[r2SCAN+rVV10//rev-vdW-DF2] the reaction SiH2I2* → SiHI2* + H* on Si-terminated NbSi2(10-12) precovered with 7.8 CH3O per nm², 1.53 nm² cell (remark: not checked against measurements; the surface itself rearranges; it may split as it lands; includes a transfer of charge that depends on the cell, and is probably overstated): ΔE of reaction with adsorbates at infinite separation = 0.54 eV
[RPBE//rev-vdW-DF2] reaction AlH3Br* + ZrBr3* → ZrHBr3* + AlH2Br* on D0₂₃-structured ZrAl3(110) with Al termination (remark: this method puts whole depositions too far uphill): ΔE of reaction with adsorbates at infinite separation = -0.81 eV